- ScGaAlN$_{3}$ (space group I4mm), -2% biaxial strain in the (001) plane: DFT-PBEsol (remark: doubtful) average ε$_{∞}$ 11.34, static refractive index n(0) averaged over directions 3.367